DFT results

| formula | symmetry | case | theory | result |
|---|---|---|---|---|
| PdNiAs | P-62m | uniaxial strain ε = +1.2% along [11-20] | optB88-vdW | DOS within ~0.2 eV of EF 0.685 states/eV per atom; E(ε) − E(0) 0.505 meV per atom; uniaxial stress (tension positive) 0.944 GPa |
| V2Ti2CN | Pm | - | rev-vdW-DF2 | DOS within ~0.2 eV of EF 0.588 states/eV per atom |